{"compound": "AgGaTe2", "space_group": "P-4m2", "method": "HSE06+SOC", "Seebeck tensor component S_aa at 300 K without doping [μV/K]": -289, "Seebeck tensor component S_aa at 600 K without doping [μV/K]": -214, "Seebeck tensor component S_aa at 900 K without doping [μV/K]": -170, "c-axis Seebeck coefficient α_c (undoped, T = 300 K) [μV/K]": -383, "c-axis Seebeck coefficient α_c (undoped, T = 600 K) [μV/K]": -223, "c-axis Seebeck coefficient α_c (undoped, T = 900 K) [μV/K]": -166}
{"compound": "Sc2Rh5SiB2", "space_group": "P4/mbm, no. 127", "method": "r²SCAN+SOC", "remark": "The undoped crystal's own electrons and holes change the coefficient by 10 μV/K or more up to 10²¹ per cm³ at 300 K, up to 10²¹ at 600 K and up to 10²¹ at 900 K, and the second set's often at heavier doping and lower temperature too. Those values, of which some even have their sign reversed, hang on the overlap, and on giving electrons and holes the same relaxation time. r2SCAN can close a real gap. HSE06 gives these bands no gap", "Seebeck tensor component S_aa at 300 K without doping [μV/K]": -15, "Seebeck tensor component S_aa at 600 K without doping [μV/K]": -38, "Seebeck tensor component S_aa at 900 K without doping [μV/K]": -56, "c-axis Seebeck coefficient α_c (undoped, T = 300 K) [μV/K]": -10, "c-axis Seebeck coefficient α_c (undoped, T = 600 K) [μV/K]": -20, "c-axis Seebeck coefficient α_c (undoped, T = 900 K) [μV/K]": -28}
{"compound": "arsenopyrite-type RhSb2", "method": "HSE06+SOC", "intrinsic Seebeck coefficient along the least conductive principal axis at 300 K [μV/K]": 240, "intrinsic Seebeck coefficient along the least conductive principal axis at 600 K [μV/K]": 152, "intrinsic Seebeck coefficient along the least conductive principal axis at 900 K [μV/K]": 123}
{"compound": "ScCuGe", "space_group": "P-62m, no. 189", "method": "HSE06+SOC", "intrinsic Seebeck coefficient at 300 K [μV/K]": -15, "intrinsic Seebeck coefficient at 600 K [μV/K]": -20, "intrinsic Seebeck coefficient at 900 K [μV/K]": -15}